| crystal | symmetry | system | method | remark | defect formation energy [eV] |
|---|---|---|---|---|---|
| Ga₃In₂As₃Sb₂ | Cm | neutral missing arsenic atom (next to 3 Ga and 1 In), vs. pure elements, 30 atoms/cell | HSE06 | doubtful: it includes the strain energy of another functional's geometry | 3.4 |
| AmCl₃ (americium trichloride) | P6₃/m | neutral oxygen interstitial, vs. pure elements, 24 atoms/cell | PBEsol | doubtful | 3.0 |
| calcium magnesium antimonide CaMgSb₂ | Pmmn | neutral hydrogen interstitial, vs. pure elements, 32 atoms/cell | PBEsol | doubtful: the cells may differ in a second way, such as a distortion that only some of them made, so their differences needn't come from the stated change | 0.6 |
| Ga₂SSe₂ | Cc | neutral missing selenium atom (site 1 of 2), vs. pure elements, 30 atoms/cell | r²SCAN+rVV10 | doubtful: it includes the strain energy of another functional's geometry | 3.0 |
| hafnium titanium carbide Hf₇TiC₈ | C2/m | neutral missing carbon atom (site 3 of 3), vs. pure elements, 32 atoms/cell | HSE06 | doubtful: it includes the strain energy of another functional's geometry | 1.3 |
| YScGe2O7 | C2 | neutral O vacancy (site 2 of 4), 33-atom cell, from the pure elements | MACE-MPA-0 (machine-learned potential) | - | 4.2 |
| ZnTiO3 | P-1 | neutral Zn vacancy, 30-atom cell, from the pure elements | r2SCAN | - | 6.1 |
| W₃Mo₃Ni₂ intermetallic | P4mm | neutral missing nickel atom (next to 8 Mo and 4 W), vs. pure elements, 32 atoms/cell | mBEEF | doubtful: it includes the strain energy of another functional's geometry | 3.0 |
| SnPb₄S₃Se₂ | Imm2 | neutral tin antisite on the sulfur site (site 3 of 3), vs. pure elements, 30 atoms/cell | r2SCAN | - | 3.1 |
| In₂BiSb₃Te₉ | P1 | neutral antimony antisite on the indium site (site 1 of 2), vs. pure elements, 30 atoms/cell | HSE06+D3(BJ) | doubtful: it includes the strain energy of another functional's geometry | 0.5 |
| YRh₂PdGa₄ intermetallic | R3̄m | neutral gallium antisite on the palladium site, vs. pure elements, 32 atoms/cell | PET-MAD-S 1.6 (machine-learned potential) | - | 1.8 |
| sodium lead cadmium chloride Na₂PbCdCl₆ | R3 | neutral lead antisite on the sodium site (site 2 of 2), vs. pure elements, 30 atoms/cell | HSE06 | doubtful: it includes the strain energy of another functional's geometry | 3.8 |
| WFe₄Zn intermetallic | F4̄3m | neutral iron antisite on the zinc site, vs. pure elements, 24 atoms/cell | AM05 | doubtful: it includes the strain energy of another functional's geometry | 0.3 |
| HfCrCN | Cm | neutral missing carbon atom, vs. pure elements, 32 atoms/cell | mBEEF | doubtful: it includes the strain energy of another functional's geometry | 1.6 |
| WTi₄C₄N | R3̄m | neutral missing carbon atom (next to 3 Ti and 3 W), vs. pure elements, 40 atoms/cell | SG4 | doubtful: it includes the strain energy of another functional's geometry | 0.0 |
| W₂Se₃Te | P6̄m2 | neutral missing tungsten atom (site 3 of 3), vs. pure elements, 36 atoms/cell | SevenNet-0 (machine-learned potential) | doubtful: it includes the strain energy of another functional's geometry | 2.7 |